r2SCAN predicts that Y₂Sc₂CBi₂ (space group No. 139) has a 450 nm reflectance of 41 %, a 550 nm reflectance of 34 %, a 633 nm reflectance of 33 % and a 650 nm reflectance of 34 %.
r2SCAN gives Fe₆AlSi (space group No. 123) a 450 nm reflectance of 52 %, a 550 nm reflectance of 52 %, a 633 nm reflectance of 53 % and a 650 nm reflectance of 52 %.
r2SCAN gives CoGa2Al6 (space group Immm) a 450 nm reflectance of 66 %, a 550 nm reflectance of 56 %, a 633 nm reflectance of 51 % and a 650 nm reflectance of 50 %.
r2SCAN predicts that LaMgAu₂Al₂ (space group No. 164) has a 450 nm reflectance of 50 %, a 550 nm reflectance of 50 %, a 633 nm reflectance of 48 % and a 650 nm reflectance of 49 %.
r2SCAN predicts that ordered Ba₀.₅Sr₀.₅In (space group No. 25) has a 450 nm reflectance of 61 %, a 550 nm reflectance of 57 %, a 633 nm reflectance of 52 % and a 650 nm reflectance of 51 %.
r2SCAN gives Sr2Zn7In (space group P-4m2) a 450 nm reflectance of 55 %, a 550 nm reflectance of 71 %, a 633 nm reflectance of 67 % and a 650 nm reflectance of 67 %.
r2SCAN+rVV10 gives SrScAs (space group P4/nmm) a 450 nm reflectance of 29 %, a 550 nm reflectance of 25 %, a 633 nm reflectance of 19 % and a 650 nm reflectance of 20 %.
r2SCAN predicts that Mg₃Ir₄Ge₄ (space group No. 71) has a 450 nm reflectance of 45 %, a 550 nm reflectance of 47 %, a 633 nm reflectance of 52 % and a 650 nm reflectance of 53 %.